Computed values

r²SCAN gives lanthanum nickel iridium germanide (LaNiIrGe₂) (space group P4/nmm, #129) (remark: metallic, and in good metals electrons carry most of the heat) a bulk over shear modulus of 1.81, a longitudinal sound speed of 4.93 km/s, a transverse sound speed of 2.78 km/s, a mean sound speed of 3.09 km/s, a Debye temperature of 354 K and a minimum lattice thermal conductivity of 0.86 W/(m K).
r²SCAN predicts that magnesium rhodium fluoride (MgRhF₆) (space group P312, #149) has a bulk over shear modulus of 1.88, a longitudinal sound speed of 5.29 km/s, a transverse sound speed of 2.95 km/s, a mean sound speed of 3.29 km/s, a Debye temperature of 432 K and a minimum lattice thermal conductivity of 1.2 W/(m K).
r²SCAN predicts that BaPtAl3 (space group I4mm) (remark: metallic, and in good metals electrons carry most of the heat) has a bulk over shear modulus of 1.98, a longitudinal sound speed of 4.46 km/s, a transverse sound speed of 2.45 km/s, a mean sound speed of 2.73 km/s, a Debye temperature of 289 K and a minimum lattice thermal conductivity of 0.66 W/(m K).
r²SCAN predicts that intermetallic Co₇Ni₅ (space group Pmm2, #25) (remark: metallic, and in good metals electrons carry most of the heat) has a bulk over shear modulus of 2.37, a longitudinal sound speed of 6.09 km/s, a transverse sound speed of 3.16 km/s, a mean sound speed of 3.54 km/s, a Debye temperature of 479 K and a minimum lattice thermal conductivity of 1.4 W/(m K).
r²SCAN predicts that intermetallic WPtAu (space group P4/nmm, #129) (remark: metallic, and in good metals electrons carry most of the heat) has a bulk over shear modulus of 3.92, a longitudinal sound speed of 3.89 km/s, a transverse sound speed of 1.70 km/s, a mean sound speed of 1.92 km/s, a Debye temperature of 226 K and a minimum lattice thermal conductivity of 0.63 W/(m K).
r²SCAN gives intermetallic Ti₁₃Rh₈Al₉ (space group R3m, #160) (remark: metallic, and in good metals electrons carry most of the heat) a bulk over shear modulus of 1.72, a longitudinal sound speed of 6.83 km/s, a transverse sound speed of 3.91 km/s, a mean sound speed of 4.35 km/s, a Debye temperature of 520 K and a minimum lattice thermal conductivity of 1.3 W/(m K).
r²SCAN gives Ti2MoSn (space group Cmcm) (remark: metallic, and in good metals electrons carry most of the heat) a bulk over shear modulus of 1.99, a longitudinal sound speed of 5.80 km/s, a transverse sound speed of 3.18 km/s, a mean sound speed of 3.54 km/s, a Debye temperature of 409 K and a minimum lattice thermal conductivity of 1.0 W/(m K).
r2SCAN+rVV10 gives CuIn₂PSe₂ (space group I4̄m2, #119) a bulk over shear modulus of 2.55, a longitudinal sound speed of 4.32 km/s, a transverse sound speed of 2.19 km/s, a mean sound speed of 2.46 km/s, a Debye temperature of 252 K and a minimum lattice thermal conductivity of 0.57 W/(m K).